Compound; Symmetry; Theory; Lowest q = 0 optical phonon frequency ν_opt (minus sign if imaginary) [cm^-1]
Pb2ScTaO6; P4/mmm; SevenNet-0+D3(BJ) (machine-learned potential); -142.9